First-principles data

At the HSE06 level, the complex formed by a substitutional S impurity and a F interstitial (S_Si–F_i) in Si (most stable geometry for each charge state) (remark: it may have changed its form; a charge isn't stable at this strain) shows a charge transition level ε(+1/0) relative to the VBM at -2% biaxial strain in the (001) plane, most favorable defect orientation of 0.925 eV, a charge transition level ε(+1/0) relative to the VBM at +2% biaxial strain in the (001) plane, most favorable defect orientation of 0.871 eV and a Fermi level above EV at which the stable charge state changes between +1 and 0, for the lowest-energy defect orientation at +1% strain under uniaxial stress along [110] of 1.064 eV.